C12A7 electride (I-43d), aluminum 2p core state, reference: aluminium, in space group 225 / DFT (r2SCAN) / binding energy relative to the Fermi level: 75.02 eV / core-level shift: 2.32 eV / ΔBE (initial-state contribution): 0.53 eV / final-state relaxation component of ΔBE: 1.79 eV
MgNi3B2 (P6422), magnesium 2p core state, reference: magnesium, in space group 194 / DFT (r2SCAN) / binding energy relative to the Fermi level: 49.51 eV / core-level shift: 0.01 eV / ΔBE (initial-state contribution): -0.51 eV / final-state relaxation component of ΔBE: 0.52 eV
NiPdSi2 (P21/m), palladium 3d core state, reference: palladium, in space group 225 / DFT (r2SCAN) / binding energy relative to the Fermi level: 337.67 eV / core-level shift: 2.59 eV / ΔBE (initial-state contribution): 1.86 eV / final-state relaxation component of ΔBE: 0.72 eV
Fe8As (I4/mmm), iron 2p core state, reference: LaFePO, in space group 129 / DFT (r2SCAN) / binding energy relative to the Fermi level: 707.19 eV / core-level shift: 0.39 eV / ΔBE (initial-state contribution): 0.20 eV / final-state relaxation component of ΔBE: 0.18 eV